Computed values

Q: What does HSE06+D3(BJ)//r2SCAN+rVV10 give for a 6-atom Ni cluster on β-Si3N4(10-10) with 4.5 NH2 and 4.5 NH per nm² (most favorable adsorption geometry found, cluster unreacted with the surface) (remark: the same calculation in r2SCAN+rVV10 missed its lab check; an atom lies within the surface; rests on an intact structure that is metastable against reacting with the surface; the program warned about an electronic state)?
A: The dissociation energy into adsorbed 4-atom and 2-atom clusters is 1.31 eV.